compound, case, functional, remark, indium-115 quadrupolar coupling C_Q [MHz]
InGaZnO4 in the amorphous state, "In atom (bonded to 5 O; 3.41 Å from the defect) at an O vacancy (charge 0; the missing O was bonded to 1 Ga and 3 Zn; nearest metals Zn at 1.7 Å, Zn at 1.8 Å, Ga at 1.8 Å, Zn at 2.6 Å and In at 3.4 Å)", HSE06 on r2SCAN geometries, "such values missed their lab check, which had only other elements; a learned potential made the glass", -112